DFT results

We ran DD-PBE0 on HSE06 geometries on N on O's site next to Nb on Zr's site in monoclinic ZrO2 [P21/c] (charge +1, spin 1/2, on the O site with 3 Zr at a mean 2.09 Å, about C1 symmetry) (remark: this charge is never the stable one) and found that its total nitrogen spin population is 0.83 electrons, its total niobium spin population is -0.02 electrons, its total oxygen spin population is 0.20 electrons and its total zirconium spin population is 0.00 electrons.

When Os incorporated on the Si sublattice in β-trisilicon tetranitride (q = +2, S = 1, approx. Cs point group) is calculated with PBEsol on HSE06 geometries (remark: the ground state is unsure), the total nitrogen spin population is 0.97 electrons, the total osmium spin population is 0.92 electrons and the total silicon spin population is 0.11 electrons.